Computed values

MgCdZn2O4 (P3m1) (P3m1 order with 30% unlike pairs) was studied in MACE-MPA-0 (machine-learned potential), where its average volume per atom equals 13.4 Å3/atom.